NaNbS6 (sodium niobium sulfide) (space group Cc, No. 9) | r2SCAN+rVV10 | bulk modulus K 24 GPa
Ac2S3 (actinium sulfide) (space group Pnma, No. 62) | HSE06 hybrid DFT | mean atomic volume 27.7 Å^3/atom
intermetallic YIrZn (space group Pnma, No. 62) | r2SCAN meta-GGA | net magnetic moment μ 0.00 μB per atom
NiAs-type PtBi (space group P63/mmc, No. 194), (11-20) facet | r2SCAN meta-GGA (remark: on (11−20), nearest to Pt) | r2SCAN activation energy for dissociation of adsorbed H2S 0.22 eV | energy of the H2S dissociation transition state with the r2SCAN functional -0.03 eV | r2SCAN dissociative adsorption energy of H2S (adjacent fragments) -0.91 eV
KSrZnSiC6 (space group P-6m2, No. 187) | r2SCAN meta-GGA | net magnetic moment μ 0.00 μB per atom
LiMgCd2BeInS6 (space group P2/m, No. 10) | r2SCAN+rVV10 | net magnetic moment μ 0.00 μB per atom
C6H8O2N2S (space group P-1, No. 2) | HSE06 hybrid DFT | theoretical direct gap Eg^dir 3.70 eV
Na2NiN (sodium nickel nitride) (space group P-3m1, No. 164) | r2SCAN meta-GGA | mean atomic volume 15.4 Å^3/atom
NbV2O6 (niobium vanadium oxide) (space group P21, No. 4), (100) facet | RPBE | hydrogen adsorption energy calculated with the RPBE functional -0.20 eV
intermetallic NiPd5 (space group P4/nmm, No. 129), (001) facet | r2SCAN meta-GGA | vacuum work function 5.06 eV
AgCuReCl6 (silver copper rhenium chloride) (space group P21, No. 4) | optB86b-vdW | D_calc 4.68 g/cm³ | energy above the convex hull of competing phases 54 meV atom⁻¹
intermetallic LuTi2Ni4Pd5 (space group P4/mmm, No. 123), (113) facet, spin polarization neglected | r2SCAN meta-GGA | surface energy σ 1.94 J/m2